Calculated properties

Within r2SCAN+rVV10, CaAuSb (space group F-43m) is found to have a mass per unit volume of 7.81 g cm⁻³, a ΔE vs. competing phases of 13 meV/atom, a cohesive energy (E_coh) of 3.84 eV/atom and a density of states at the Fermi energy of 0.01 per eV per atom.
triclinic bismuth nickelate was studied in r2SCAN+U+rVV10, where its mass per unit volume equals 9.00 g cm⁻³.
AlSc₃O (space group Pm3̄m) was studied in r²SCAN, where its mass per unit volume equals 3.54 g cm⁻³, its ΔE vs. competing phases equals -39 meV/atom, its cohesive energy (E_coh) equals 5.27 eV/atom and its density of states at the Fermi energy equals 0.64 per eV per atom.
CdBr2Cl3 (space group P-1) was studied in r2SCAN+rVV10, where its mass per unit volume equals 3.68 g cm⁻³, its ΔE vs. competing phases equals 51 meV/atom and its cohesive energy (E_coh) equals 2.08 eV/atom.
Within r²SCAN, Na4WSe4S (space group P3) is found to have a mass per unit volume of 3.90 g cm⁻³, a ΔE vs. competing phases of 91 meV/atom, a cohesive energy (E_coh) of 3.45 eV/atom and a density of states at the Fermi energy of 0.29 per eV per atom.
SrCuIn5 (space group P4/nmm) was studied in r²SCAN, where its mass per unit volume equals 6.75 g cm⁻³, its ΔE vs. competing phases equals 97 meV/atom, its cohesive energy (E_coh) equals 2.74 eV/atom and its density of states at the Fermi energy equals 0.31 per eV per atom.
Within r2SCAN+rVV10, GeSb2O7 (space group P21212) is found to have a mass per unit volume of 6.59 g cm⁻³, a ΔE vs. competing phases of 27 meV/atom and a cohesive energy (E_coh) of 4.55 eV/atom.
Ge2C (space group P42/ncm) was studied in r²SCAN, where its mass per unit volume equals 5.49 g cm⁻³, its ΔE vs. competing phases equals 399 meV/atom and its cohesive energy (E_coh) equals 4.73 eV/atom.
BiPdCo₂ (space group I4/mmm) was studied in r2SCAN+rVV10, where its mass per unit volume equals 11.65 g cm⁻³, its ΔE vs. competing phases equals 479 meV/atom, its cohesive energy (E_coh) equals 3.92 eV/atom and its density of states at the Fermi energy equals 0.59 per eV per atom.
CdAl2GeAs4 (space group I-42m) was studied in r2SCAN+rVV10, where its mass per unit volume equals 4.72 g cm⁻³ and its cohesive energy (E_coh) equals 3.50 eV/atom.
SnAl₄Cd₂GeAs₈ (space group P4̄2m) was studied in r2SCAN+rVV10, where its mass per unit volume equals 4.77 g cm⁻³, its ΔE vs. competing phases equals 14 meV/atom and its cohesive energy (E_coh) equals 3.47 eV/atom.
Pd₂NiO₅ (space group P1̄) was studied in r2SCAN+U, where its mass per unit volume equals 7.04 g cm⁻³ and its ΔE vs. competing phases equals 37 meV/atom.
Within r2SCAN+rVV10, AlGeSe (space group P2/m) is found to have a mass per unit volume of 4.01 g cm⁻³, a ΔE vs. competing phases of 35 meV/atom and a cohesive energy (E_coh) of 4.05 eV/atom.
Within r2SCAN+rVV10, Bi₂InCdBa (space group P6₃/mmc) is found to have a mass per unit volume of 7.27 g cm⁻³, a ΔE vs. competing phases of 12 meV/atom, a cohesive energy (E_coh) of 2.79 eV/atom and a density of states at the Fermi energy of 0.02 per eV per atom.
Within r²SCAN, CaCdSe2 (space group P63/mmc) is found to have a mass per unit volume of 5.17 g cm⁻³, a ΔE vs. competing phases of 181 meV/atom and a cohesive energy (E_coh) of 3.42 eV/atom.
FeCoMg₂LiS₅ (space group P1) was studied in r²SCAN, where its mass per unit volume equals 2.65 g cm⁻³, its ΔE vs. competing phases equals 60 meV/atom and its cohesive energy (E_coh) equals 4.01 eV/atom.
PdCu₇O₆ (space group C2/m) was studied in r2SCAN+U, where its mass per unit volume equals 6.28 g cm⁻³.
GaZrSi₂ (space group Cmcm) was studied in r²SCAN, where its mass per unit volume equals 5.15 g cm⁻³, its ΔE vs. competing phases equals 84 meV/atom, its cohesive energy (E_coh) equals 4.89 eV/atom and its density of states at the Fermi energy equals 0.25 per eV per atom.
Within r2SCAN+rVV10, In₂Ge₃Sb₂ (space group Imm2) is found to have a mass per unit volume of 5.59 g cm⁻³, a ΔE vs. competing phases of 124 meV/atom, a cohesive energy (E_coh) of 3.29 eV/atom and a density of states at the Fermi energy of 0.03 per eV per atom.
TiFe₂₀O₃₂ (space group R32) was studied in r2SCAN+U, where its mass per unit volume equals 4.74 g cm⁻³ and its ΔE vs. competing phases equals 45 meV/atom.
Within r2SCAN+rVV10, TaMgSbO₆ (space group P3) is found to have a mass per unit volume of 6.89 g cm⁻³, a ΔE vs. competing phases of 33 meV/atom and a cohesive energy (E_coh) of 5.91 eV/atom.
Within r2SCAN+rVV10, zirconyl nitrate (space group Pbcn) is found to have a mass per unit volume of 3.30 g cm⁻³, a ΔE vs. competing phases of 67 meV/atom and a cohesive energy (E_coh) of 4.80 eV/atom.
Within r2SCAN+U, rhombohedral bismuth ferrite is found to have a mass per unit volume of 8.30 g cm⁻³ and a ΔE vs. competing phases of 4 meV/atom. Experimentally, it has a density of 8.38 g/cm³ (bulk).
NbGaTe₃ (space group C2) was studied in r2SCAN+rVV10, where its mass per unit volume equals 6.17 g cm⁻³, its ΔE vs. competing phases equals 25 meV/atom, its cohesive energy (E_coh) equals 3.94 eV/atom and its density of states at the Fermi energy equals 0.09 per eV per atom.